Q: What does PBEsol give for ordered Ca2AuAs0.5P0.5 (P2/m) (remark: without LO-TO splitting)?
A: The top optical phonon is 257 cm⁻¹.

Task: estimate the PBEsol result for LaYAuGe (Amm2) (remark: without LO-TO splitting).
Answer: top optical phonon 171 cm⁻¹

Q: What does MACE-MPA-0 (machine-learned potential) give for Ca2MgSe3 (Immm) (remark: without LO-TO splitting)?
A: The top optical phonon is 198 cm⁻¹.

Q: What does r2SCAN give for HfSiCSn (R3m) (remark: without LO-TO splitting)?
A: The top optical phonon is 867 cm⁻¹.

Task: estimate the r2SCAN result for polar orthorhombic ZrO2 ((010) plane strained biaxially by -0.5%) (remark: without LO-TO splitting).
Answer: top optical phonon 725 cm⁻¹
Experiment gives unstrained ZrO2 (monoclinic, P21/c) a highest zone-centre phonon of 757 cm⁻¹ (highest Raman-active mode, Raman spectroscopy).

Task: estimate the SevenNet-0 (machine-learned potential) result for MgYNO (Pmc2_1) (remark: without LO-TO splitting).
Answer: top optical phonon 498 cm⁻¹

Task: estimate the PBEsol result for ZrNi5 (Cmmm) (remark: without LO-TO splitting).
Answer: top optical phonon 266 cm⁻¹

Task: estimate the MACE-MPA-0 (machine-learned potential) result for Rb2KAu3Bi2 (R-3m) (pressure: 2 GPa) (remark: without LO-TO splitting).
Answer: top optical phonon 160 cm⁻¹

Q: What does r2SCAN give for MgScTi (I4mm) (remark: without LO-TO splitting)?
A: The top optical phonon is 250 cm⁻¹.

Task: estimate the r2SCAN result for CaSn2 (P-3m1) (remark: without LO-TO splitting).
Answer: top optical phonon 162 cm⁻¹

Q: What does PBEsol give for ordered Ba1.5Sr0.5N2Br (P1) (remark: without LO-TO splitting)?
A: The top optical phonon is 1303 cm⁻¹.

Task: estimate the r2SCAN result for ordered SnZn2Se0.5Te2.5 (P3m1) (remark: without LO-TO splitting).
Answer: top optical phonon 158 cm⁻¹